formula & symmetry & theory & result \\
\hline
Ga$_3$AuY$_3$Ge$_2$ & P$\bar{6}$2m & r2SCAN & mean interband ε2 from 800 to 2500 nm 36 \\
GaSrGe$_3$ & P2$_1$/m & r2SCAN & interband ε2 (3 eV) 18; interband ε2 (5 eV) 8.5 \\
Al$_3$Zn$_3$CuPd$_2$ & P$\bar{6}$2m & r2SCAN & energy of formation -0.40 eV/atom \\
K$_2$RbOF & P2$_1$/m & r2SCAN & volume 22.4 Å³/atom \\